Calculated properties

Crystal & Symmetry & Method & Energy of formation [eV/atom] \\
\hline
VMoSe$_4$ & P$\bar{6}$m2 & r²SCAN+rVV10 & -0.80 \\